Calculated properties

TaWN<sub>2</sub> (space group P-6m2) by r²SCAN => magnetic moment per atom 0.0 μ_B/atom
Hf<sub>2</sub>Au<sub>3</sub>(105) slab (space group I4/mmm) by r²SCAN+rVV10 => surface energy σ 2.0 J/m²